Simulation summary

We ran spin-polarised G0W0@r²SCAN+U (with r²SCAN+U's spin-orbit coupling added) on ZnVO3 (C2/c) (start: r²SCAN+U) and found that its energy of the lowest empty d state above the CBM (G0W0 on r2SCAN+U, with SOC) is 0.00 eV.